Crystal & Space group & System & Theory & Remark & Atomic spin population (Voronoi partitioning) [electrons] \\
\hline
HfO2 & Pca21 & C on O's site, charge -1, spin 1/2, on the O site with 4 Hf at a mean 2.18 Å, about C1 symmetry, nucleus: Hf with 6 O at 2.04 to 2.28 Å and 1 C at 2.19 Å, 2.19 Å from the atom with the most spin & PBEsol on HSE06 geometries & the electron may be partly the host's own & 0.060 \\